r2SCAN meta-GGA run on HfSi₂ in Cmcm, isolated [001] nanowire with a diameter of 0.92 nm, made, wire stoichiometry Hf₅Si₁₀, 15 atoms in the 1D unit cell (remark: partly reconstructed from the ideal cut; magnetic here, unlike the bulk, perhaps spuriously) finished: Fermi-level DOS per atom = 0.334 states/(eV atom)
r²SCAN+rVV10 run on InSb, Pt interstitial finished: net atomic charge of Pt from Bader analysis, defect charge state 0 = -0.78 e
r²SCAN with semicore states run on In-Zn-O in the amorphous phase (In:Zn at. ratio 1:1), O atom (bonded to 4 Zn at 1.94 to 2.03 Å), quenched structure 6, no defects (remark: such values missed their lab check; a learned potential made the glass) finished: ¹⁷O quadrupolar coupling constant C_Q = 2.82 MHz
HSE06 hybrid DFT run on Si, Pt–Al defect pair (Pt_Si–Al_Si), most stable configuration of each charge state (remark: the spin is unsure) finished: algebraically smallest eigenvalue of P_ij, the elastic dipole tensor, in the -1 charge state with E_F at the valence-band edge (positive if the crystal expands) = -5.8 eV, middle eigenvalue of the elastic dipole tensor, charge state -1, E_F at the valence band maximum (positive for lattice expansion) = -3.2 eV, largest principal value of the elastic dipole tensor in charge state -1 with the Fermi level at the VBM (positive for lattice expansion) = 12.6 eV
r²SCAN+rVV10 run on N₂H₄ on C-type (bixbyite) Y₂O₃(111) after fluorination to 3.1 bridging F per square nanometre, adsorbed as the whole molecule, 0.52 per square nanometre (remark: not checked against measurements) finished: energy of adsorption, negative when adsorption is favorable = -1.42 eV
r2SCAN meta-GGA run on amorphous mixed oxide of indium, gallium and zinc in the atomic proportions 3:2:1, O atom (bonded to 3 In and 1 Ga; 2.75 Å from the defect) at an O vacancy holding two H (charge +2; as one H on metal and a hydroxyl; the missing O was bonded to 3 In and 1 Ga; nearest metals In at 2.1 Å, In at 2.2 Å, Ga at 2.4 Å, In at 2.4 Å and Ga at 3.7 Å) (remark: not checked against measurements; a learned potential made the glass; without the cell's charged background, about 0.2 eV higher per unit of positive charge; with the core hole its sign may differ) finished: initial-state contribution to the O 1s binding energy shift from the average over O atoms in the defect-free film = 0.23 eV, initial-state contribution to the O 1s binding energy shift, referenced to the same atom with no defect present = 0.17 eV
LAK on r²SCAN geometries run on In_Zn-doped cubic ZnS (F-43m) at 3.12% Zn-site occupancy (8.0×10^20 cm^-3), neutral dopants arranged periodically, fixed undoped r2SCAN cell, without spin-orbit interaction (remark: not checked against measurements) finished: net magnetic moment per dopant = 1 μB, spin magnetic moment at the In site = 0.30 μB, mag. moment on the atoms bonded to In = 0.40 μB
r²SCAN + Landauer transport run on Σ5 (670)/(9-20)[001] asymmetric tilt grain boundary in fcc Rh (remark: this method missed its lab check; may not be converged) finished: RA product = 0.446 fΩ m², average electron reflection coefficient, incident from the (670) grain = 50.6 %, average electron reflection coefficient, incident from the (9-20) grain = 51.6 %, ballistic Landauer conductance per unit area = 1.145 ×10¹⁵ S/m²
r2SCAN meta-GGA run on Si3Ge (P-4m2) with Pb on 2.08% of the Si sites (7.5×10²⁰ cm⁻³), ordered alloy, periodic array of neutral dopants, site beside 2 Si and 2 Ge, at the undoped r2SCAN lattice, site symmetry mm2, no spin-orbit coupling (remark: not checked against measurements; another form is close in energy, and other methods may prefer it) finished: VBM energy of the doped crystal relative to the pristine VBM, after alignment at the host cores = 0.049 eV, spectral weight retained by the valence band edge = 96 %, lead character of the valence band edge = 3.7 %, ΔE_CBM (doped minus undoped, host cores aligned) = 0.008 eV, fraction of spectral weight preserved at the conduction band edge = 97 %, fraction of the conduction band edge state on lead = 1.1 %
ωB97M-V/SMD//B3LYP-D4 run on aqueous acid attack by H₃O⁺ on cluster-modeled TiO₂ (Ti(OH)₃-OTi(OH)₃) with hydrolytic Ti-O bond rupture, with 3 extra water molecules treated explicitly, 1 mol L⁻¹ etchant, via hydrolysis (remark: this method missed its lab check; includes the metal's uptake of water; the metal may hold too few waters; forms with a further bridge, which can be much lower, were left out) finished: Gibbs energy change ΔG for forming the prereaction complex from the separated reactants at 25 °C = -16.9 kJ mol⁻¹, ΔG‡ (Ti–O cleavage, 25 °C, vs. separated reactants) = 23.0 kJ mol⁻¹, product-complex free energy at 25 °C, referenced to the free reactants = 4.4 kJ mol⁻¹
optB88-vdW//rev-vdW-DF2 run on Ti(CH3)2Cp2 adsorbed on N/Ti-terminated TiN(100) (remark: the same calculation in rev-vdW-DF2 missed its lab check) finished: E_ad (negative = bound) = -1.05 eV, formation energy, ΔE_form, using solid Ti, CH₄ gas and H₂ gas as references = 10.22 eV
r²SCAN with HSE06 band edges run on Al₇BN₈ in Cm, Pt on the B site, ordered alloy, under the most favorable growth conditions for the defect, Δμ_Pt = -0.25 eV and Δμ_B = -1.72 eV relative to the elemental phases (remark: the host itself is unstable; the chemical potentials are unsure; not converged with the cell's size; not checked against measurements) finished: formation energy for E_F in the middle of the band gap = 2.97 eV
r²SCAN+rVV10//rev-vdW-DF2 run on the reaction CH3NH2* → CH3NH* + H* on Al/Ru-terminated RuAl(110) (remark: not checked against measurements; the slab's lower magnetic state isn't used) finished: ΔE_r (each adsorbed species calculated separately) = -0.31 eV
HSE06 hybrid DFT run on Cl-doped amorphous In-Zn-O (one Cl_O, In:Zn = 2:1), at the oxygen site with four indium nearest neighbours at 2.10, 2.18, 2.26 and 2.26 Å prior to defect formation (remark: a learned potential made the glass; not checked against measurements; one site in one model) finished: Fermi level, counted upwards from the conduction band minimum, at which the ion takes two electrons and parts into a neutral O vacancy and a distant ion (charge +1) = 0.74 eV
LAK on r²SCAN geometries run on amorphous mixed oxide of indium, gallium and zinc in the atomic proportions 2:3:1, O atom (bonded to 1 In and 2 Ga; to 1 In, 2 Ga and 1 Zn without the defect; 2.37 Å from the defect) at an O vacancy (charge +2; the missing O was bonded to 1 In and 2 Ga; nearest metals In at 1.9 Å, Ga at 2.5 Å, Ga at 2.6 Å, Ga at 3.0 Å and Ga at 3.3 Å) (remark: such values missed their lab check; a learned potential made the glass) finished: ¹⁷O quadrupolar coupling constant C_Q = 4.05 MHz
PBE0-D3(BJ)/SMD//B3LYP-D4 run on the aqueous cleavage of the Si-O bond of Si(OSiH3)(OH)2-OSiH3 (a cluster model of SiO2) by H3PO4 with H3O⁺, 3 further explicit waters, etchant at 1 mol/L, its parts already together, an alternative to the lowest path found, associative path (remark: this method missed its lab check) finished: ΔG‡ at 25 °C (maximum rise in G from the reactants or any prior minimum) = 78.4 kJ mol⁻¹
RPBE//rev-vdW-DF2 run on COOH adsorbed on Ru(10-15) precovered with 2.4 Me-amd per nm², 1.69 nm² cell, Me-amd: N,N'-dimethylacetamidinate (remark: the same calculation in rev-vdW-DF2 missed its lab check on clean surfaces) finished: reaction energy to form it from the gases H₂O, CH₄ and H₂ = 1.99 eV
HSE06 hybrid DFT run on vacant Ga site near the interface of pseudomorphic Al₀.₂₅Ga₀.₇₅N on GaN(0001), Ga-polar (0001) GaN/Al₀.₂₅Ga₀.₇₅N interface 1, 4.2 Å into the Al₀.₂₅Ga₀.₇₅N, site with 4 N bonds (remark: one site in one model; the defect moves or rebonds away from this site; this method missed its lab check) finished: Fermi contact coupling of 14N at the atom carrying the most spin, charge state +2 = 54.2 MHz
LAK ΔSCF on r²SCAN geometries run on Ga-Zn-O in the amorphous phase (Ga:Zn at. ratio 2:1), Ga atom (with a share of the trapped electrons; neighbours O at 1.88, 1.88 and 1.89 Å; nearest metal Ga at 2.39 Å; 1.35 Å from the defect) at an O vacancy (charge 0; the missing O was bonded to 3 Ga; nearest metals Ga at 1.4 Å, Ga at 1.9 Å, Ga at 2.7 Å, Zn at 3.2 Å and Ga at 3.5 Å) (remark: not checked against measurements; a learned potential made the glass) finished: Ga 2p core-level binding energy shift relative to the Ga average in the defect-free film = -0.73 eV
r²SCAN-D4 on a saddle from the learned potential OrbMol-v2 run on the gas-phase oxidative addition Rh(MeCp) + SiHCl3 → RhH(SiCl3)(MeCp) (remark: not checked against measurements; DFT didn't confirm this saddle) finished: relative electronic energy of the TS of elementary step 2 of 2, triplet path, referenced to infinitely separated reactants = -182.8 kJ mol⁻¹
r2SCAN meta-GGA run on Cl diffusion along the Σ11 (113)[1-10] symmetric tilt grain boundary in fcc Ag (remark: this method missed its lab check) finished: energy of the segregated solute minus that at its most stable site in bulk Ag = -0.20 eV
LAK on r²SCAN geometries run on amorphous mixed oxide of indium, gallium and zinc in the atomic proportions 1:2:1, O atom (bonded to 2 In, 1 Ga and 1 Zn; 3.71 Å from the defect) at an O vacancy holding one H (charge -1; as H on metal; the missing O was bonded to 1 In, 1 Ga and 1 Zn; nearest metals Zn at 1.7 Å, Ga at 1.9 Å, In at 2.6 Å, Ga at 3.0 Å and Ga at 3.4 Å) (remark: such values missed their lab check; a learned potential made the glass; it may ionize in a larger cell; metals trap two of the electrons, and in HSE06 such forms are almost never as stable as charge +1) finished: ¹⁷O quadrupolar coupling constant C_Q = 3.63 MHz
LAK on r²SCAN geometries run on P6_3mc ZnO with a substitutional Mo_Zn concentration of 5.9×10²⁰ cm⁻³ (1.39% of Zn sites), neutral dopants in a periodic supercell, lattice constants fixed at the undoped r2SCAN values, 3m site symmetry, without SOC (remark: not checked against measurements; the Fermi level is uncertain) finished: Fermi level position above the CBM = 1.162 eV
GGA-PBEsol run on TiSi₂ in P6₂22, C40-type, sheared along [01-10] on the (0001) plane, remaining stresses relaxed to zero finished: Cauchy shear stress τ under 1.4% shear deformation = 1.32 GPa, Cauchy shear stress τ under 3.5% shear deformation = 3.27 GPa, Cauchy shear stress τ under 7% shear deformation = 6.35 GPa, Cauchy shear stress τ under 10.5% shear deformation = 8.98 GPa, Cauchy shear stress τ under 14% shear deformation = 10.8 GPa, Cauchy shear stress τ under 17.5% shear deformation = 12.1 GPa